Computed values

r2SCAN+rVV10 gives HfCe3Rb3S8 (space group R-3m) a distance to the next valence band of its spin of 0.00 eV and a distance to the valence top of the other spin of 0.03 eV.